Calculated properties

Crystal; Case; Theory; Remark; Energy of the reversed state relative to the start, with the dopants left in place [meV per formula unit]; Spontaneous polarization (half the charge switched along c) [μC/cm²]
polar orthorhombic (Pca21) HfO2 with Y on 6.25% of the cation sites and Mo on 3.12% of the cation sites; unstressed, one Hf29Y2MoO64 SQS, uniform polarization inversion, polar → tetragonal → reversed polar; DFT (LDA); not checked against measurements; -6.2; 56.1